Relaxed structures from a DFT study of these cases:
- a Si vacancy with added 2 H near the interface of HfO2/SiO2 on Si(001)
- a Si vacancy near the interface of HfO2/SiO2 on Si(001)

They can include metastable forms and reference structures, such as a clean host or a free molecule. Learned potentials proposed many of the starting structures, and made any amorphous part.

A periodic cell (H6Hf33O130Si121, charge -1, net moment 1 μB), relaxed in HSE06:
290
Lattice="10.8885 0 0 0 10.8885 0 1.0762 -0.3654 37.9438" pbc="T T T"
O 2.86 2.718 0.129
O 8.324 8.106 0.187
Si 4.034 3.843 0.289
Si 9.465 9.261 0.266
Si 1.602 1.723 0.424
Si 2.008 7.051 0.377
Si 4.106 9.384 0.425
Si 7.205 6.972 0.501
Si 7.511 1.794 0.58
Si 9.178 3.568 0.62
Si 0.245 8.144 1.542
Si 2.831 0.047 1.62
Si 8.484 0.011 1.711
Si 5.673 2.776 1.653
Si 3.029 5.457 1.712
Si 5.636 8.191 1.745
Si 8.31 5.383 1.798
Si 0.107 2.758 1.852
Si 4.275 1.376 2.976
Si 9.789 6.792 2.995
Si 1.529 9.527 2.998
Si 7.036 9.57 3.046
Si 1.565 4.155 3.066
Si 4.345 6.794 3.123
Si 9.785 1.287 3.187
Si 6.924 4.1 3.152
Si 5.633 0.027 4.379
Si 2.932 2.737 4.371
Si 8.348 2.702 4.426
Si 0.219 5.487 4.434
Si 2.913 8.181 4.377
Si 8.408 8.165 4.364
Si 5.646 5.459 4.529
Si 0.256 10.832 4.489
Si 4.283 9.54 5.747
Si 1.606 1.37 5.775
Si 6.986 1.362 5.778
Si 4.254 4.076 5.799
Si 9.732 4.089 5.757
Si 1.571 6.841 5.78
Si 7.06 6.834 5.79
Si 9.736 9.495 5.794
Si 2.948 0.012 7.142
Si 8.367 -0.003 7.112
Si 0.211 2.726 7.11
Si 5.64 2.726 7.135
Si 2.913 5.468 7.131
Si 8.398 5.452 7.145
Si 5.66 8.188 7.114
Si 0.208 8.157 7.161
Si 4.304 1.365 8.504
Si 9.722 1.371 8.47
Si 1.56 4.1 8.474
Si 7.01 4.093 8.477
Si 4.306 6.808 8.477
Si 9.744 6.806 8.534
Si 1.57 9.529 8.497
Si 7.018 9.543 8.484
Si 5.713 0.044 9.848
Si 11.059 -0.012 9.831
Si 8.321 2.692 9.838
Si 2.981 2.802 9.817
Si 5.626 5.415 9.844
Si 2.959 8.174 9.845
Si 11.107 5.435 9.872
Si 8.358 8.183 9.867
Si 1.591 1.386 11.06
Si 9.684 4.07 11.169
Si 1.607 6.8 11.214
Si 6.977 6.802 11.193
Si 4.376 9.534 11.171
Si 6.871 1.506 11.267
Si 4.47 3.941 11.255
Si 9.668 9.571 11.266
Si 2.985 0.064 12.39
Si 11.07 2.65 12.415
Si 3.059 5.421 12.501
Si 8.379 5.494 12.542
Si 8.229 0.06 12.635
Si 5.682 8.169 12.616
Si 11.103 8.183 12.564
H 5.332 1.908 13.449
H 6.261 3.353 13.384
Si 1.576 4.038 13.656
Si 1.675 9.595 13.73
Si 9.762 1.323 13.892
Si 9.748 6.821 13.932
Si 4.25 6.856 13.996
Si 4.218 1.153 14.061
Si 7.161 4.26 14.128
Si 6.996 9.508 14.118
Si 11.011 5.194 15.04
Si 0.542 0.182 15.129
Si 2.598 2.504 15.06
Si 8.824 3.005 15.206
Si 3.249 8.672 15.195
Si 5.889 5.84 15.329
Si 5.06 10.246 15.306
Si 8.251 7.904 15.444
O 1.486 1.43 15.602
O 9.984 4.067 15.713
O 7.006 6.923 15.823
H 0.913 5.841 16.113
O 3.018 3.344 16.396
O 8.241 2.222 16.527
O 11.208 10.24 16.538
O 5.139 5.436 16.726
O 2.453 8.581 16.672
H 5.339 10.602 16.729
O 8.938 8.148 16.939
Si 1.29 9.358 17.504
Si 2.584 3.409 17.941
O 6.478 3.549 17.901
Si 7.88 2.746 18.003
O 10.046 5.961 17.982
O 1.075 4.021 18.107
Si 5.321 4.657 18.109
Si 9.792 7.549 18.18
O 11.221 8.294 18.262
O 9.216 3.531 18.523
O 2.663 1.931 18.57
O 3.835 4.22 18.617
Si 10.503 4.544 18.634
O 1.999 10.275 18.646
O 7.49 1.526 18.969
O 5.947 5.569 19.299
Si 2.065 0.766 19.486
O 9.009 7.767 19.625
O 11.443 1.249 19.867
O 6.661 10.101 19.976
Si 7.531 0.569 20.248
O 10.708 4.792 20.214
O 9.117 0.26 20.472
O 2.919 0.604 20.849
Si 6.37 5.195 20.811
Si 10.394 1.037 21.045
O 7.809 4.55 21.12
Si 9.189 7.999 21.217
Hf 5.992 8.809 21.28
O 5.265 4.173 21.448
O 6.355 6.669 21.511
O 7.059 1.234 21.635
O 10.341 8.96 21.631
O 3.24 5.783 21.675
Hf 9.712 4.482 21.811
O 10.043 2.427 21.885
O 4.15 8.251 21.897
O 7.837 8.565 22.034
O 9.311 6.59 22.075
O 2.834 3.173 22.172
Si 3.873 4.39 22.197
O 1.553 7.729 22.153
O 11.057 0.298 22.329
Si 3.011 7.211 22.376
O 5.42 10.266 22.573
Hf 3.12 1.056 22.753
Hf 0.694 9.257 23.13
O 11.267 4.82 23.154
Hf 7.567 6.643 23.32
O 2.594 9.983 23.282
Hf 6.57 0.864 23.516
O 4.875 1.943 23.567
O 1.582 1.839 23.725
O 6.46 5.021 23.833
Hf 10.433 1.565 23.938
O 3.829 4.617 23.853
O 8.402 2.002 24
O 8.845 4.884 23.953
O 3.339 7.228 24.049
O 5.872 7.618 24.058
Hf 4.442 9.209 24.122
Hf 1.834 3.848 24.179
Hf 10.414 6.054 24.725
O 11.454 7.85 24.663
O 10.632 10.635 24.731
O 8.714 7.456 24.782
O 6.215 10.17 24.892
Hf 7.494 3.624 25.015
Hf 5.034 5.932 24.995
O 3.709 0.343 25.079
O 10.997 3.076 25.261
O 6.565 1.694 25.52
O 1.364 5.502 25.457
Hf 4.526 2.2 25.7
O 2.706 3.023 25.895
O 5.576 4.021 25.938
Hf 2.149 7.332 26.01
O 3.702 8.788 26.025
O 6.688 6.284 26.336
O 3.744 6.039 26.511
O 8.605 9.782 26.52
O 9.778 6.014 26.605
Hf 6.823 -0.227 26.75
Hf 8.294 7.594 26.78
Hf 10.524 10.445 26.786
O 1.454 0.787 26.86
O 7.978 3.768 26.913
O 1.276 9.136 26.874
Hf 3.017 10.483 26.913
O 9.926 1.47 27.05
Hf 0.931 2.724 27.161
O 4.688 0.918 27.35
O 6.497 8.845 27.563
Hf 6.504 4.931 27.9
O 9.968 7.947 28.021
O 1.937 6.917 28.067
O 7.255 1.156 28.18
O 10.38 3.929 28.201
O 2.233 3.801 28.32
Hf 8.867 2.513 28.382
O 4.901 3.701 28.48
Hf 3.373 5.483 28.495
O 8.019 6.186 28.548
Hf 9.951 5.872 28.746
O 5.21 6.416 28.847
O 2.77 9.73 28.878
O 10.617 10.341 28.867
Hf 0.826 8.524 28.976
Hf 5.588 1.895 29.204
O 0.917 1.882 29.36
O 7.293 3.479 29.412
Hf 5.76 8.353 29.392
O 5.4 10.506 29.655
O 3.721 1.523 29.896
O 11.062 6.947 30.108
Hf 2.35 2.987 30.204
O 9.264 1.882 30.267
O 2.888 5.118 30.377
O 7.37 8.229 30.375
Hf 3.603 10.385 30.529
Hf 10.887 0.497 30.582
O 9.54 4.656 30.759
O 4.412 8.502 30.899
O 0.896 9.368 30.882
O 5.848 2.503 31.244
Hf 7.924 3.252 31.403
O 1.936 0.855 31.603
O 1.061 3.695 31.666
Si 7.713 8.416 31.941
Si 10.581 4.503 31.974
O 3.508 3.398 32.06
O 7.069 4.932 32.09
Hf 11.161 7.874 32.145
O 9.172 7.853 32.185
O 9.877 0.107 32.274
O 2.4 7.223 32.256
O 7.468 9.96 32.323
Si 4.824 2.603 32.514
Hf 2.516 5.197 32.465
O 7.814 1.713 32.625
O 11.243 5.821 32.613
O 3.202 9.848 32.698
O 6.511 7.598 32.759
Si 8.411 0.257 32.929
O 4.241 1.122 32.865
O 4.734 5.964 32.949
Si 2.731 0.481 32.995
Hf 4.056 7.964 32.966
O 9.776 3.6 33.086
Si 6.381 5.949 33.103
O 5.425 3.305 33.852
O 11.175 8.72 33.931
O 1.912 0.786 34.312
O 2.445 5.223 34.418
O 8.263 0.076 34.548
O 7.188 5.848 34.512
Si 9.986 3.44 34.749
O 3.416 7.634 34.814
O 11.51 2.883 35.086
O 9.258 7.46 35.241
O 3.482 2.524 35.324
O 8.79 2.508 35.253
O 9.627 4.911 35.294
Si 5.107 2.786 35.385
Si 2.446 6.47 35.446
Si 10.748 8.141 35.369
O 6.2 1.566 35.512
Si 1.953 1.947 35.457
Si 8.48 6.062 35.489
Si 7.812 1.246 35.569
O 11.825 6.99 35.713
O 5.432 3.789 36.621
O 10.801 9.216 36.608
O 1.87 1.25 36.91
O 2.867 5.907 36.904
O 7.856 6.002 36.979
O 8.155 0.794 37.064
H 10.718 3.611 37.221
H 5.826 9.589 37.155
O 4.099 7.889 37.886

A periodic cell (H6Hf33O130Si121), relaxed in HSE06:
290
Lattice="10.8885 0 0 0 10.8885 0 1.0762 -0.3654 37.9438" pbc="T T T"
O 2.864 2.712 0.147
O 8.326 8.106 0.203
Si 4.039 3.837 0.278
Si 9.469 9.258 0.253
Si 1.602 1.718 0.413
Si 2.011 7.045 0.361
Si 4.108 9.383 0.414
Si 7.207 6.967 0.489
Si 7.513 1.793 0.564
Si 9.182 3.567 0.609
Si 0.249 8.139 1.528
Si 2.833 0.043 1.611
Si 5.678 2.773 1.647
Si 8.487 0.011 1.696
Si 3.036 5.452 1.698
Si 5.638 8.188 1.732
Si 0.108 2.754 1.842
Si 8.312 5.379 1.791
Si 4.277 1.37 2.967
Si 1.571 4.151 3.049
Si 9.793 6.789 2.982
Si 1.532 9.52 2.986
Si 7.039 9.57 3.028
Si 6.93 4.097 3.146
Si 4.348 6.788 3.108
Si 9.785 1.284 3.173
Si 8.411 8.168 4.345
Si 5.635 0.018 4.367
Si 2.93 2.731 4.359
Si 8.356 2.7 4.418
Si 0.228 5.483 4.416
Si 2.915 8.171 4.36
Si 5.65 5.461 4.519
Si 0.253 10.825 4.472
Si 9.748 4.087 5.742
Si 4.284 9.524 5.73
Si 1.597 1.362 5.76
Si 6.989 1.356 5.76
Si 4.255 4.072 5.78
Si 1.575 6.836 5.768
Si 7.067 6.842 5.774
Si 9.739 9.491 5.783
Si 2.93 -0.015 7.109
Si 8.368 -0.005 7.1
Si 0.212 2.72 7.112
Si 5.643 2.721 7.109
Si 2.917 5.459 7.117
Si 8.423 5.468 7.113
Si 5.664 8.186 7.112
Si 0.21 8.151 7.15
Si 4.291 1.34 8.444
Si 7.031 4.107 8.418
Si 9.714 1.36 8.47
Si 1.568 4.101 8.47
Si 4.302 6.8 8.468
Si 9.755 6.808 8.531
Si 1.565 9.516 8.493
Si 7.028 9.544 8.481
Si 5.666 0.032 9.82
Si 11.055 -0.018 9.83
Si 2.976 2.741 9.784
Si 8.324 2.739 9.813
Si 5.683 5.426 9.808
Si 2.961 8.161 9.844
Si 11.115 5.428 9.872
Si 8.361 8.184 9.866
Si 1.588 1.366 11.071
Si 4.54 3.875 11.14
Si 6.789 1.577 11.181
Si 9.692 4.076 11.179
Si 1.645 6.758 11.212
Si 6.995 6.804 11.205
Si 4.367 9.521 11.177
Si 9.641 9.595 11.262
Si 2.981 0.046 12.401
Si 11.07 2.642 12.414
Si 3.132 5.339 12.528
Si 8.388 5.492 12.56
Si 5.685 8.166 12.617
Si 11.104 8.172 12.567
Si 8.157 0.127 12.66
H 6.273 3.347 13.443
H 5.321 1.89 13.503
Si 1.585 4.015 13.661
Si 1.669 9.578 13.736
Si 9.755 1.329 13.896
Si 9.758 6.82 13.947
Si 4.269 6.84 14
Si 4.202 1.121 14.091
Si 6.982 9.511 14.129
Si 7.18 4.268 14.162
Si 0.526 0.157 15.137
Si 2.582 2.484 15.085
Si 11.036 5.199 15.05
Si 8.845 3.005 15.233
Si 3.232 8.644 15.205
Si 5.044 10.215 15.332
Si 5.899 5.847 15.354
Si 8.267 7.914 15.46
O 1.458 1.416 15.599
O 10.016 4.063 15.707
O 7.007 6.949 15.816
H 0.95 5.843 16.114
O 3.005 3.332 16.403
O 8.266 2.208 16.539
O 11.199 10.211 16.534
O 5.134 5.455 16.736
O 2.438 8.556 16.67
H 5.324 10.571 16.752
O 8.951 8.152 16.943
Si 1.286 9.346 17.519
O 6.49 3.561 17.844
Si 7.881 2.747 18.013
Si 2.584 3.404 17.96
O 10.052 5.957 17.968
O 1.077 4.022 18.11
Si 5.33 4.655 18.114
Si 9.793 7.54 18.198
O 11.222 8.286 18.277
O 9.22 3.533 18.518
O 2.667 1.924 18.574
O 3.844 4.213 18.611
Si 10.506 4.546 18.649
O 2.01 10.278 18.628
O 7.457 1.545 18.98
O 5.965 5.554 19.298
Si 2.071 0.758 19.498
O 8.998 7.755 19.624
O 11.447 1.236 19.865
O 6.657 10.099 19.969
Si 7.526 0.567 20.25
O 10.707 4.803 20.219
O 9.117 0.267 20.437
Si 6.379 5.192 20.82
O 2.926 0.588 20.852
Si 10.389 1.033 21.041
O 7.815 4.539 21.113
Si 9.188 7.997 21.22
Hf 5.991 8.813 21.29
O 5.268 4.17 21.443
O 6.367 6.67 21.506
O 7.069 1.222 21.642
O 10.351 8.954 21.606
O 3.242 5.774 21.669
Hf 9.712 4.477 21.825
O 10.044 2.426 21.873
O 4.15 8.242 21.878
O 7.843 8.572 22.035
O 9.307 6.589 22.073
O 1.555 7.722 22.145
O 2.843 3.162 22.168
Si 3.876 4.384 22.196
O 11.037 0.288 22.326
Si 3.013 7.205 22.369
O 5.408 10.271 22.574
Hf 3.132 1.048 22.764
Hf 0.694 9.247 23.123
O 11.272 4.816 23.151
Hf 7.57 6.647 23.326
O 2.589 9.974 23.277
Hf 6.574 0.859 23.526
O 4.883 1.946 23.571
O 1.582 1.83 23.715
O 3.831 4.614 23.85
O 6.464 5.022 23.826
Hf 10.433 1.555 23.939
O 8.85 4.88 23.946
O 8.404 2 23.996
O 3.343 7.225 24.041
O 5.873 7.62 24.049
Hf 4.439 9.207 24.125
Hf 1.837 3.84 24.177
Hf 10.418 6.047 24.728
O 11.457 7.842 24.655
O 10.634 10.627 24.728
O 8.721 7.453 24.783
O 6.216 10.165 24.892
Hf 7.495 3.621 25.013
Hf 5.036 5.929 24.99
O 3.709 0.339 25.066
O 11.001 3.07 25.255
O 6.571 1.688 25.523
O 1.368 5.495 25.455
Hf 4.531 2.198 25.703
O 2.708 3.015 25.89
O 5.578 4.017 25.93
Hf 2.15 7.327 26.007
O 3.703 8.783 26.023
O 6.692 6.277 26.329
O 3.747 6.036 26.506
O 8.605 9.777 26.519
O 9.781 6.006 26.604
Hf 6.822 -0.236 26.752
Hf 8.295 7.59 26.782
Hf 10.524 10.439 26.784
O 1.454 0.781 26.855
O 7.98 3.763 26.909
O 1.276 9.13 26.869
Hf 3.016 10.479 26.909
O 9.926 1.465 27.044
Hf 0.932 2.718 27.158
O 4.689 0.908 27.344
O 6.502 8.832 27.56
Hf 6.505 4.926 27.896
O 9.969 7.94 28.019
O 1.937 6.91 28.063
O 7.256 1.148 28.179
O 10.381 3.921 28.199
O 2.236 3.793 28.317
Hf 8.868 2.506 28.378
O 4.903 3.689 28.469
Hf 3.373 5.477 28.49
O 8.02 6.18 28.545
Hf 9.952 5.865 28.743
O 5.212 6.406 28.843
O 2.769 9.723 28.87
O 10.619 10.335 28.863
Hf 0.828 8.518 28.971
Hf 5.59 1.888 29.199
O 0.919 1.875 29.356
O 7.293 3.472 29.408
Hf 5.764 8.343 29.389
O 5.399 10.493 29.646
O 3.725 1.515 29.896
O 11.063 6.942 30.106
Hf 2.352 2.978 30.199
O 9.264 1.875 30.264
O 2.89 5.112 30.373
O 7.374 8.222 30.374
Hf 3.604 10.374 30.521
Hf 10.889 0.49 30.577
O 9.541 4.649 30.758
O 4.413 8.492 30.895
O 0.902 9.363 30.877
O 5.853 2.493 31.241
Hf 7.925 3.244 31.397
O 1.939 0.85 31.601
O 1.064 3.69 31.662
Si 7.715 8.411 31.939
Si 10.584 4.497 31.97
O 3.511 3.392 32.056
O 7.073 4.923 32.09
Hf 11.162 7.866 32.133
O 9.174 7.849 32.19
O 9.88 0.099 32.272
O 2.402 7.216 32.254
O 7.468 9.954 32.323
Si 4.826 2.597 32.508
Hf 2.519 5.191 32.455
O 7.818 1.71 32.63
O 11.245 5.815 32.61
O 3.208 9.842 32.695
O 6.512 7.592 32.757
Si 8.414 0.251 32.924
O 4.244 1.12 32.873
O 4.735 5.957 32.947
Si 2.736 0.474 32.99
Hf 4.06 7.958 32.957
O 9.783 3.592 33.085
Si 6.383 5.943 33.097
O 5.427 3.301 33.848
O 11.185 8.709 33.928
O 1.917 0.779 34.31
O 2.442 5.214 34.415
O 8.269 0.069 34.546
O 7.19 5.842 34.511
Si 9.99 3.434 34.743
O 3.42 7.628 34.813
O 11.512 2.877 35.093
O 9.263 7.454 35.247
O 3.486 2.518 35.335
O 8.796 2.503 35.26
O 9.631 4.904 35.296
Si 1.956 1.942 35.449
Si 5.11 2.779 35.374
Si 2.449 6.464 35.434
Si 10.755 8.132 35.36
O 6.203 1.562 35.512
Si 8.485 6.055 35.479
Si 7.815 1.241 35.558
O 11.832 6.988 35.727
O 5.436 3.78 36.619
O 10.802 9.212 36.603
O 1.872 1.245 36.908
O 2.875 5.897 36.897
O 7.861 5.995 36.975
O 8.15 0.789 37.061
H 5.83 9.591 37.147
H 10.734 3.623 37.22
O 4.1 7.888 37.887

A periodic cell (H6Hf33O130Si121, charge -2), relaxed in HSE06:
290
Lattice="10.8885 0 0 0 10.8885 0 1.0762 -0.3654 37.9438" pbc="T T T"
O 2.858 2.712 0.108
O 8.326 8.096 0.169
Si 4.033 3.835 0.296
Si 9.465 9.254 0.274
Si 1.605 1.717 0.429
Si 2.009 7.046 0.387
Si 4.106 9.375 0.431
Si 7.207 6.967 0.507
Si 7.513 1.787 0.589
Si 9.178 3.56 0.623
Si 2.832 0.039 1.624
Si 0.246 8.137 1.551
Si 8.484 0.002 1.721
Si 5.672 2.766 1.655
Si 3.028 5.449 1.72
Si 8.311 5.376 1.801
Si 5.637 8.184 1.751
Si 0.109 2.751 1.856
Si 4.278 1.368 2.98
Si 9.789 6.782 3.004
Si 1.532 9.52 3.006
Si 1.565 4.146 3.077
Si 4.347 6.787 3.132
Si 7.037 9.559 3.058
Si 9.79 1.279 3.194
Si 6.925 4.089 3.153
Si 5.634 0.019 4.389
Si 2.939 2.73 4.376
Si 8.346 2.692 4.431
Si 0.215 5.477 4.446
Si 2.917 8.177 4.388
Si 8.408 8.152 4.376
Si 5.647 5.448 4.536
Si 0.262 10.826 4.5
Si 1.619 1.366 5.784
Si 6.984 1.355 5.79
Si 4.255 4.069 5.811
Si 9.724 4.078 5.769
Si 1.572 6.834 5.787
Si 7.057 6.819 5.802
Si 4.287 9.536 5.763
Si 9.736 9.489 5.801
Si 8.368 -0.013 7.122
Si 0.216 2.719 7.109
Si 2.912 5.463 7.141
Si 5.66 8.177 7.124
Si 2.965 0.021 7.165
Si 5.64 2.718 7.153
Si 8.381 5.429 7.168
Si 0.208 8.15 7.168
Si 4.32 1.371 8.548
Si 9.729 1.368 8.468
Si 1.562 4.087 8.479
Si 6.999 4.069 8.52
Si 4.315 6.79 8.492
Si 9.738 6.794 8.534
Si 1.578 9.526 8.497
Si 7.009 9.539 8.495
Si 11.062 -0.021 9.827
Si 2.997 2.837 9.848
Si 2.964 8.174 9.845
Si 5.765 0.067 9.886
Si 8.31 2.634 9.859
Si 5.582 5.373 9.887
Si 11.101 5.428 9.87
Si 8.354 8.17 9.867
Si 1.593 1.391 11.045
Si 9.674 4.051 11.154
Si 1.578 6.825 11.206
Si 6.961 6.787 11.183
Si 4.389 9.542 11.16
Si 9.681 9.548 11.265
Si 6.876 1.521 11.364
Si 4.441 3.938 11.371
Si 2.984 0.065 12.376
Si 11.07 2.647 12.408
Si 3.01 5.468 12.469
Si 8.367 5.477 12.527
Si 8.264 0.026 12.596
Si 5.68 8.165 12.61
Si 11.096 8.182 12.558
H 5.374 1.863 13.343
H 6.211 3.364 13.351
Si 1.571 4.049 13.64
Si 1.676 9.595 13.72
Si 9.764 1.309 13.877
Si 9.737 6.808 13.916
Si 4.241 1.177 14.014
Si 4.234 6.858 13.984
Si 7.135 4.242 14.104
Si 7.011 9.507 14.097
Si 2.619 2.515 15.025
Si 10.991 5.177 15.024
Si 0.557 0.196 15.114
Si 8.806 2.991 15.178
Si 3.265 8.687 15.18
Si 5.882 5.835 15.306
Si 5.072 10.268 15.272
Si 8.239 7.895 15.423
O 1.52 1.432 15.586
O 9.956 4.059 15.711
O 7 6.911 15.823
H 0.882 5.824 16.108
O 3.035 3.344 16.38
O 8.23 2.213 16.517
O 11.223 10.263 16.54
O 5.138 5.432 16.718
O 2.469 8.594 16.668
H 5.348 10.628 16.697
O 8.932 8.14 16.93
Si 1.298 9.363 17.486
Si 2.592 3.405 17.916
O 6.484 3.551 17.918
Si 7.883 2.742 17.986
O 10.046 5.959 17.99
O 1.081 4.014 18.098
Si 5.32 4.656 18.094
Si 9.796 7.551 18.159
O 11.224 8.297 18.246
O 9.221 3.521 18.521
O 2.665 1.929 18.559
O 3.837 4.212 18.614
Si 10.508 4.535 18.613
O 1.997 10.265 18.656
O 7.5 1.525 18.967
O 5.937 5.571 19.297
Si 2.067 0.765 19.469
O 9.02 7.77 19.62
O 11.446 1.254 19.864
O 6.667 10.101 19.976
Si 7.537 0.572 20.241
O 10.713 4.775 20.203
O 9.119 0.257 20.484
O 2.92 0.611 20.841
Si 6.365 5.191 20.8
Si 10.4 1.037 21.04
O 7.806 4.554 21.123
Si 9.193 7.995 21.208
Hf 5.995 8.801 21.265
O 5.265 4.167 21.448
O 6.348 6.662 21.511
O 7.058 1.236 21.63
O 10.332 8.96 21.648
O 3.241 5.783 21.674
Hf 9.717 4.481 21.792
O 10.046 2.424 21.888
O 4.153 8.251 21.904
O 7.835 8.552 22.025
O 9.316 6.586 22.071
O 2.828 3.176 22.171
Si 3.872 4.389 22.192
O 1.555 7.73 22.153
O 11.071 0.299 22.325
Si 3.012 7.21 22.375
O 5.434 10.255 22.567
Hf 3.115 1.057 22.739
O 11.265 4.818 23.15
Hf 0.697 9.259 23.129
Hf 7.567 6.633 23.307
O 2.6 9.985 23.279
Hf 6.571 0.861 23.506
O 4.873 1.935 23.559
O 1.584 1.84 23.726
O 6.458 5.013 23.833
Hf 10.434 1.565 23.93
O 3.83 4.614 23.85
O 8.403 1.997 23.999
O 8.844 4.881 23.954
O 3.338 7.224 24.049
O 5.874 7.609 24.059
Hf 4.447 9.205 24.114
Hf 1.834 3.847 24.174
Hf 10.413 6.053 24.716
O 11.454 7.85 24.662
O 10.634 10.636 24.729
O 8.71 7.452 24.775
O 6.216 10.166 24.889
Hf 7.495 3.62 25.012
Hf 5.035 5.928 24.993
O 3.711 0.338 25.084
O 10.996 3.073 25.259
O 6.563 1.691 25.514
O 1.362 5.502 25.452
Hf 4.524 2.195 25.691
O 2.705 3.024 25.894
O 5.577 4.017 25.941
Hf 2.149 7.33 26.007
O 3.702 8.784 26.022
O 6.687 6.283 26.337
O 3.743 6.035 26.509
O 8.606 9.781 26.516
O 9.779 6.015 26.599
Hf 6.822 -0.227 26.744
Hf 8.295 7.591 26.773
Hf 10.526 10.443 26.783
O 1.457 0.784 26.86
O 7.979 3.766 26.91
O 1.278 9.135 26.873
Hf 3.022 10.48 26.911
O 9.928 1.468 27.05
Hf 0.934 2.721 27.157
O 4.692 0.92 27.349
O 6.499 8.846 27.56
Hf 6.505 4.929 27.897
O 9.968 7.947 28.017
O 1.938 6.916 28.065
O 7.257 1.156 28.176
O 10.382 3.928 28.196
O 2.233 3.8 28.319
Hf 8.869 2.512 28.381
O 4.901 3.706 28.484
Hf 3.375 5.481 28.495
O 8.021 6.184 28.544
Hf 9.953 5.872 28.741
O 5.211 6.418 28.844
O 2.772 9.729 28.88
O 10.619 10.34 28.864
Hf 0.826 8.521 28.976
Hf 5.59 1.894 29.2
O 0.917 1.881 29.357
O 7.294 3.477 29.409
Hf 5.761 8.353 29.389
O 5.404 10.508 29.654
O 3.722 1.523 29.891
O 11.062 6.943 30.102
Hf 2.351 2.986 30.202
O 9.266 1.88 30.263
O 2.888 5.116 30.375
O 7.37 8.226 30.373
Hf 3.608 10.385 30.53
Hf 10.889 0.494 30.581
O 9.542 4.654 30.755
O 4.415 8.502 30.896
O 0.891 9.365 30.881
O 5.848 2.504 31.241
Hf 7.925 3.251 31.403
O 1.937 0.852 31.599
O 1.06 3.692 31.663
Si 7.713 8.412 31.939
Si 10.58 4.499 31.973
O 3.508 3.395 32.057
O 7.069 4.931 32.085
O 9.173 7.847 32.178
Hf 11.162 7.872 32.15
O 9.877 0.106 32.271
O 2.401 7.219 32.253
O 7.471 9.955 32.32
Si 4.825 2.601 32.514
Hf 2.516 5.194 32.467
O 7.812 1.707 32.615
O 11.244 5.818 32.609
O 3.201 9.844 32.694
O 6.512 7.595 32.756
Si 8.411 0.254 32.929
O 4.242 1.115 32.851
O 4.735 5.962 32.945
Si 2.731 0.478 32.993
Hf 4.055 7.96 32.969
O 9.773 3.597 33.081
Si 6.383 5.946 33.104
O 5.426 3.299 33.85
O 11.17 8.72 33.93
O 1.912 0.781 34.307
O 2.449 5.222 34.416
O 8.261 0.074 34.545
O 7.189 5.844 34.51
Si 9.987 3.436 34.751
O 3.415 7.63 34.809
O 11.512 2.879 35.073
O 8.789 2.501 35.242
O 9.256 7.456 35.231
O 3.483 2.518 35.308
O 9.626 4.909 35.286
Si 5.107 2.782 35.389
Si 10.745 8.14 35.373
O 6.201 1.561 35.505
Si 1.954 1.942 35.459
Si 8.48 6.06 35.494
Si 2.446 6.467 35.451
Si 7.813 1.24 35.575
O 11.822 6.984 35.697
O 5.433 3.786 36.62
O 10.805 9.211 36.608
O 1.871 1.244 36.906
O 2.863 5.905 36.904
O 7.855 5.997 36.978
O 8.16 0.789 37.063
H 10.713 3.593 37.218
H 5.825 9.577 37.156
O 4.102 7.878 37.879
